formula, system, method, remark, "domain-wall motion barrier without the defect, for the same wall area [eV]"
proton bound to O at the 180° domain wall on (100) in tetragonal PbTiO3, "film lattice parameters a and b pinned to SrTiO₃, defect charge +1, on site (0.5, 0.5, 0) of the non-polar prototype cell, one defect in every 65 Å² of wall plane, wall held planar throughout its motion", r2SCAN+rVV10, not checked against measurements, 0.317
Al substituting for Hf paired with an O vacancy at the 180° domain wall on (100) in polar orthorhombic (Pca2₁) Hf₀.₅Zr₀.₅O₂, "tetragonal displacement pattern kept, polar layers unshifted, cations ordered on alternate (001) planes, +1 charge state, defect at (x, y, z) = (0, 0, 0) and (0.25, -0.25, -0.25) of the nonpolar parent cell, 3-fold O site, areal defect density 1/(51 Å²) on the wall, which moves with no O leaving its cation tetrahedron", r2SCAN on r2SCAN+rVV10 geometries, not checked against measurements; depends on the cell's width, 0.292